DFT results

- Pt₃Au (Pm3̄m, cubic): PBEsol (remark: without LO-TO splitting) ω_max(Γ) 186 cm^-1
- ordered InSe₀.₅S₀.₅ (P6̄m2, hexagonal), -1% (0001) biaxial strain: rev-vdW-DF2 electron band mass 0.11 mₑ